[ωB97X-D3(BJ)] gas-phase oxidative addition of SiH4 to Pt(CH3)2(CO) to form PtH(SiH3)(CH3)2(CO) (remark: the bond is only partly broken in the product): Si-H distance (broken bond, in the product) = 1.71 Å, Si-H Mayer bond order (broken bond, in the product) = 0.49, Pt-Si distance (new bond in the product) = 2.41 Å, Pt-Si Mayer bond order (new bond in the product) = 0.65, Pt-H distance (new bond in the product) = 1.67 Å, Pt-H Mayer bond order (new bond in the product) = 0.46
[PBE0-D3(BJ)//ωB97X-D3(BJ)] gas-phase dissociative electron attachment e⁻ + TaCl4(OiPr) → TaCl3(OiPr) + Cl⁻ (remark: not checked against measurements): thermochemical threshold energy at 0 K = 0.40 eV
[HISS] missing O atom near the interface of amorphous HfO2 with amorphous In3GaZn2O8, 6.3 Å into the amorphous In3GaZn2O8 from interface 2, total charge +1, reaction: H in the O vacancy → the vacancy + H on a nearby anion (remark: one path at one site in one model; may include a change elsewhere in the stack; the products have a lower arrangement; not checked against measurements): reverse barrier = 1.37 eV, reaction energy (final less initial state) = 0.37 eV
[LAK on r2SCAN geometries] amorphous InGaO_x (In/Ga = 1/2), O atom (bonded to 2 In and 2 Ga; 2.59 Å from the defect) at interstitial H (charge -1; as a hydroxyl; nearest metals Ga at 2.3 Å, Ga at 2.6 Å, Ga at 2.7 Å, In at 2.8 Å and Ga at 3.1 Å) (remark: such values missed their lab check; a learned potential made the glass; metals trap two of the electrons, and in HSE06 such forms are almost never as stable as charge +1; includes a lasting rearrangement of the glass): quadrupole coupling C_Q of ¹⁷O = -3.56 MHz
[ωB97M-V//ωB97X-D3(BJ)] gaseous Ti(NMe2)(OH), name: (dimethylamido)(hydroxo)titanium (remark: the singlet is spin-contaminated, so the true gap is probably about twice this): electronic energy of the singlet relative to the triplet = 0.30 eV
[DFT (r2SCAN)] Zn at the coincidence interface of Ru(0001) with Si-terminated 3C-SiC(111), one solute atom per 0.76 nm², matched at 4:3 surface cells, rotated by 30°, SiC strained by 1.4% and 1.4% (remark: not checked against measurements; an idealized interface, with no sites tried inside the SiC; includes a transfer of charge that parted faces wouldn't have): free-surface segregation energy from a substitutional site in bulk Ru (negative if bound) (solute on the SiC fracture surface) = -1.16 eV
[hybrid DFT (HSE06)] monoclinic ZrO2, Zr-site Fe, charge +1, spin 5/2, about C1 symmetry, nucleus: O with 1 Fe at 2.22 Å and 2 Zr at 2.25 to 2.28 Å, 2.22 Å from the atom with the most spin: net p spin on the atom (in its PAW sphere) = 0.757 electrons
[rev-vdW-DF2//r2SCAN+rVV10] amorphous Al2O3 with 7.2 OH per nm², reaction O-H* + MoOCl4 → O-MoOCl3* + HCl, 1.11 nm² cell (remark: r2SCAN+rVV10 missed its lab check on barriers; one patch of a glass that a learned potential made; other bonds change too; the slab has a lower form): transition-state energy (relative to the separated reactants) = -0.99 eV
[r2SCAN+rVV10] bare TiN film surface, (100) orientation, reaction RuCp2 → Ru(C5H5)* + C5H5* (dissociative adsorption), A = 1.16 nm² per surface cell (remark: not checked against measurements; its electronic state is in doubt): adsorption energy before reaction (negative if bound) = -0.77 eV
[DFT (r2SCAN)] amorphous InGaZnO4, O atom (bonded to 1 In and 2 Ga; 2.45 Å from the defect) at interstitial H (charge -1; as a hydroxyl; nearest metals In at 2.6 Å, Zn at 2.6 Å, Ga at 2.7 Å, Ga at 2.8 Å and In at 3.0 Å) (remark: not checked against measurements; a learned potential made the glass; metals trap two of the electrons, and in HSE06 such forms are almost never as stable as charge +1; includes a lasting rearrangement of the glass; without the cell's charged background, about 0.2 eV higher per unit of positive charge; with the core hole its sign may differ): initial-state O 1s binding-energy shift (relative to its element's mean in the defect-free film) = -0.05 eV, initial-state O 1s binding-energy shift (relative to the same atom without the defect) = 0.04 eV
[ωB97X-D3(BJ)] gaseous CoCp(NH3)⁺, quartet, cation of: ammine(cyclopentadienyl)cobalt: shortest Co-C distance (center to ligand) = 2.126 Å, longest Co-C distance (center to ligand) = 2.249 Å, Co-N distance = 2.035 Å, Cp-Co-N angle = 147 degrees
[DFT (r2SCAN)] CaF2 (Fm-3m), interstitial H, in its lowest form at each charge (remark: not checked against measurements): relaxation volume (charge -1, Fermi level at the valence band top) = 7.9 Å³, relaxation volume (charge -1, Fermi level at the conduction band bottom) = -2.9 Å³, slope of the formation energy with tensile biaxial strain in the (001) plane (charge -1, Fermi level at the valence band top) = -63 meV/%, slope of the formation energy with tensile strain under uniaxial stress along [110] (charge -1, Fermi level at the valence band top) = -17 meV/%
[rev-vdW-DF2//r2SCAN+rVV10] NH2 adsorbed on bare GaAs(110), coverage 0.74 per nm², intact (remark: the same calculation in r2SCAN+rVV10 missed its lab check): adsorption energy (negative if bound) = -1.92 eV
[scalar-relativistic r2SCAN] Be–Cd pair (neutral atoms, isolated), lowest state found, φ defined by V(r) = (Z_1Z_2e²/4πε_0r)φ(r) (remark: not checked against measurements): screening function (0.4 Å apart) = 0.112, screening function (0.45 Å apart) = 0.0922, screening function (0.5 Å apart) = 0.0770, screening function (0.6 Å apart) = 0.0554, screening function (0.7 Å apart) = 0.0397, screening function (0.8 Å apart) = 0.0277
[DFT (LDA)] polar orthorhombic (Pca21) HfO2 with Al on 6.25% of the cation sites and compensating vacancies on 1.56% of the O sites, (111) film at +1% biaxial strain, one quasi-random Hf30Al2O63 cell (remark: not checked against measurements): lattice constant a = 5.193 Å, lattice constant b = 4.970 Å, lattice constant c = 4.993 Å
[RPBE on r2SCAN+rVV10 geometries] single Fe atom on freestanding 1H-MoS2 monolayer with an S divacancy formed by removing the top and bottom S atoms of one column (remark: not checked against measurements): barrier to pass through the sheet from where it lands = 2.55 eV
[CCSD(T)//ωB97X-D3(BJ)] dissociative ionization of gaseous CH2SiH3 by electron impact to give SiH3 + CH2⁺ + 2 e⁻, parent molecule: silylmethyl radical (remark: not checked against measurements): thermochemical threshold energy at 0 K = 14.47 eV
[DFT (LDA)] zinc blende GaN doped with 25% Er on the cation sites, zero external stress, random alloy modelled by one Ga36Er12N48 SQS (remark: not checked against measurements): energy relative to the wurtzite phase = 66.4 meV per formula unit
[r2SCAN+rVV10] amorphous SiO2 with an areal OH density of 4.1 groups/nm², reaction O-H* + O-HfI3* → (O)2HfI2* + HI (later ligand exchange; following O-H* + HfI4 → O-HfI3* + HI; the grafted Hf is bonded to one O and one OH of the surface), A = 1.45 nm² per surface cell (remark: not checked against measurements; one patch of a glass that a learned potential made): reaction energy (to the separated products) = 0.67 eV, reaction energy (to the separated products, at the best site found) = 0.60 eV, reaction energy (to the adsorbed products, before desorption) = 0.24 eV, desorption energy of the gaseous product = 0.44 eV
[ωB97M-V//ωB97X-D3(BJ)] gas-phase dissociation ZrCpMe⁻ → ZrMe + Cp⁻ (remark: not checked against measurements; a ground state's spin is unsure): dissociation energy at 0 K = 3.09 eV
[transition-state theory on r2SCAN+rVV10] clean tungsten (110) surface, reaction HfCp(OMe)3 → C8H13HfO3* + H* (by C-H scission; HfCp(OMe)3 = (cyclopentadienyl)trimethoxohafnium) at a full inhibitor layer of bis(dimethylamino)dimethylsilane (bound by SiMe2(NMe2)2 → SiC4H12N* + C2H6N*; 1.3 per nm²), 1.48 nm² supercell, gas pressure 10 Pa (remark: not checked against measurements; assumes that the H is carried off; with estimated vibrations): log10 of the net rate per site in s⁻¹, ignoring competing reactions (150 °C) = -13.8, log10 of the net rate per site in s⁻¹, ignoring competing reactions (250 °C) = -12.6, log10 of the net rate per site in s⁻¹, ignoring competing reactions (350 °C) = -11.7
[DFT (PBEsol)] orthorhombic NiSi (Pnma), Si-site P (remark: not checked against measurements): change in formation energy at a hydrostatic volume change of -1.5% = -6 meV, change in formation energy at a hydrostatic volume change of +1.5% = 6 meV, change in formation energy at -2% biaxial strain in the (001) plane = 2 meV, change in formation energy at +2% biaxial strain in the (001) plane = 2 meV, change in formation energy at -1% strain under uniaxial stress along [100] = 0 meV, change in formation energy at +1% strain under uniaxial stress along [100] = 0 meV
[B3LYP-D4/C-PCM with no outer waters] aqueous [Ni(HO2)2(H2O)4] complex, octahedral, triplet, ligand bound by 2 O, protonated at O ×2; ligand, in any protonation state: peroxide: highest harmonic wavenumber = 3828 cm-1
[r2SCAN-D4/SMD//B3LYP-D4] aqueous cleavage of the Si-O bond of C6H18O3Si3 (SMILES C[Si]1(C)O[Si](C)(C)[O:2][Si:1](C)(C)O1, between its mapped atoms) by acid hydrolysis with H3O⁺, 3 additional explicit H₂O, etchant at 1 mol L⁻¹, associative reaction path (remark: this method missed its lab check; probably too high, as the hydronium must stay beside the bond): Gibbs energy of the reactant complex relative to the separated reactants (25 °C) = 28.9 kJ/mol, Gibbs energy of the first transition state relative to the separated reactants (Si-O forms and H transfer, 25 °C) = 96.4 kJ/mol, Gibbs energy of the first intermediate relative to the separated reactants (adduct, 25 °C) = 89.7 kJ/mol, Gibbs energy of the second intermediate relative to the separated reactants (adduct, 25 °C) = 88.0 kJ/mol, Gibbs energy of the second transition state relative to the separated reactants (Si-O breaks and H transfer, 25 °C) = 90.3 kJ/mol, Gibbs energy of the product complex relative to the separated reactants (25 °C) = 38.8 kJ/mol
[ωB97M-V/SMD//B3LYP-D4] the aqueous oxidation of the Si-Ge bond of Si(GeH3)(OH)2-GeH3 (a cluster model of SiGe) by peracetic acid, 3 further explicit waters, etchant at 1 mol/L, multistep oxidation (remark: this method missed its lab check; ωB97M-V's barriers for Ge and SiGe are far above those from measured etch rates): Gibbs energy barrier at 25 °C (largest rise from the reactants or any minimum reached first) = 73.5 kJ/mol, log10 of the Eyring rate per bond in s⁻¹ (25 °C, 1 mol/L of etchant) = -0.1, log10 of the second-order Eyring rate constant per bond in L mol⁻¹ s⁻¹ (25 °C, dilute limit) = -0.1
[r2SCAN ΔSCF on HSE06+D3(BJ) geometries] amorphous SiO2 on monolayer MoS2, O atom (bonded to 1 H at 0.96 Å and 1 Si at 1.61 Å with an angle of 120°; 3.3 Å into the amorphous SiO2 from the interface) in a stack (remark: atoms' shifts narrowly missed their lab check; one small model of the interface): core-level O 1s binding-energy shift (relative to the mean line inside the amorphous SiO2) = 0.53 eV
[optB88-vdW//rev-vdW-DF2] C6H6 adsorbate on γ-phase TiAl(110) with Al termination (remark: the same calculation in rev-vdW-DF2 missed its lab check on binding energies): harmonic free energy of adsorption at 10 Pa (200 °C) = 0.53 eV, harmonic free energy of adsorption at 10 Pa (300 °C) = 0.75 eV, harmonic free energy of adsorption at 10 Pa (400 °C) = 0.96 eV
[RPBE//rev-vdW-DF2] Al(CH3CH(CH2)CH3)2* + Ta(CH3)3Cl2* → Al(CH3CH(CH2)CH3)2Cl* + Ta(CH3)3Cl* on the Al-terminated Al3Ta(110) surface (remark: an adsorbed state has a lower form, perhaps behind a barrier; a lower minimum lies just before the saddle; further bonds break past the saddle): activation barrier from the separately adsorbed reactants = 0.32 eV
[ωB97M-V//PBE0-D3(BJ)] gas-phase reaction SiH2(NMe2)2 → Si(NMe2)2 + H2 (remark: this method missed its lab check): activation enthalpy at 298 K (one step) = 301.8 kJ/mol, Gibbs energy of activation at 298 K and 1 bar (one step) = 300 kJ/mol, Gibbs energy of activation at 500 K and 1 bar (one step) = 298 kJ/mol, Gibbs energy of activation at 700 K and 1 bar (one step) = 297 kJ/mol
[PBEsol on rescaled r2SCAN geometries] CuAl2 (I4/mcm), free-standing 0.48 nm diameter [001] nanowire, 6 atoms per repeat, as Al4Cu2, 300 K, current along the wire (remark: not checked against measurements): ballistic conductance (Fermi level shifted by -0.2 eV) = 3.01 G₀, ballistic conductance (Fermi level shifted by -0.1 eV) = 2.27 G₀, ballistic conductance (Fermi level shifted by +0.1 eV) = 2.70 G₀, ballistic conductance (Fermi level shifted by +0.2 eV) = 4.47 G₀
[LAK on r2SCAN geometries] amorphous InGaO_x (In/Ga = 1/5), Ga atom (bonded to 4 O; 3.92 Å from the defect) at an O vacancy holding one H (charge +1; as H on metal; the missing O was bonded to 3 Ga; nearest metals Ga at 2.0 Å, Ga at 2.2 Å, Ga at 2.7 Å, Ga at 3.0 Å and Ga at 3.3 Å) (remark: such values missed their lab check; a learned potential made the glass; includes a lasting rearrangement of the glass): quadrupole coupling C_Q of ⁷¹Ga = 19.1 MHz
[DFT (PBEsol)] the bcc Mo(110) / L12 Ni3Si(111) junction, listed from the bottom up, matched at 12:4 surface cells, strained by up to 2.5%, each crystal's close-packed rows turned from the last one's by 7° (remark: the same calculation in r2SCAN missed its lab check; an idealized interface): work of adhesion (between the lower Mo and the upper Ni3Si) = 4.60 J/m²